{"compound": "Cu2InAlO4", "space_group": "P2/m", "method": "GW (G₀W₀@PBE)", "calculated smallest direct gap [eV]": 2.398}
{"compound": "Ge4RuP4", "space_group": "P1", "system": "-0.75% [100] uniaxial strain", "method": "DFT-r2SCAN", "calculated smallest direct gap [eV]": 1.478}